Simulation summary

MgPbO<sub>2</sub> [P4mm, no. 99], lattice parameters set to MgSnO<sub>2</sub> values | rev-vdW-DF2 | calculated bandgap: 1.87 eV